Computed values

Within DFT (r2SCAN), the (100) surface of CaGeO3 perovskite [Pnma] (ending in 2 O over Ca) is found to have a surface energy σ of 1.37 J/m2.